compound & symmetry & case & theory & result \\
\hline
Nb3S4 & P63/m & F substituting for S (6-fold site), 1 in 16 & HSE06 hybrid DFT & electronic density of states near the Fermi level (within about 0.4 eV) 0.294 states/eV per atom \\
ScPd5Si & P4/mmm & Pb substituting for Si, 1 in 4 & r²SCAN+rVV10 & electronic density of states near the Fermi level (within about 0.4 eV) 0.209 states/eV per atom \\
MoN$_3$W$_2$ & #5 & neutral W-on-Mo antisite defect (W$_\text{Mo}$), periodic cell with 36 atoms & BEEF-vdW & electronic density of states near the Fermi level (within about 0.4 eV) 0.552 states/eV per atom \\
quadruple perovskite Cu$_3$Fe$_4$O$_{12}$Y & #204 & neutral Cu vacancy defect (Vac$_\text{Cu}$), periodic cell with 40 atoms & WC & electronic density of states near the Fermi level (within about 0.4 eV) 0.526 states/eV per atom; spin polarisation in the vicinity of the Fermi level -19.21 %; M$_{tot}$ per cell 21.87 Bohr magnetons; maximum local spin moment 2.401 Bohr magnetons \\
Cu$_2$MgO$_4$ & #74 & neutral O vacancy defect (Vac$_\text{O}$) (next to 3 Cu and 1 Mg), periodic cell with 28 atoms & DFT (PBEsol) & electronic density of states near the Fermi level (within about 0.4 eV) 0.658 states/eV per atom; spin polarisation in the vicinity of the Fermi level -14.33 %; M$_{tot}$ per cell 2.418 Bohr magnetons; maximum local spin moment 0.538 Bohr magnetons \\
Heusler Co$_2$MnSn & - & Ag substitutional on Mn (Ag$_\text{Mn}$), doped with 25% silver & DFT (PBEsol) & electronic density of states near the Fermi level (within about 0.4 eV) 0.693 states/eV per atom; spin polarisation in the vicinity of the Fermi level 2.09 %; M$_{tot}$ per cell 16.08 Bohr magnetons; maximum local spin moment 3.143 Bohr magnetons \\
Au$_8$Cu$_2$Mn & #12 & - & HSE06 hybrid DFT & electronic density of states near the Fermi level (within about 0.4 eV) 0.229 states/eV per atom; spin polarisation in the vicinity of the Fermi level -1.69 %; maximum local spin moment 4.496 Bohr magnetons \\
Cu3AsSe4 & P-43m & Sb substituting for As, 1 in 8 & EV93 & electronic density of states near the Fermi level (within about 0.4 eV) 0.431 states/eV per atom \\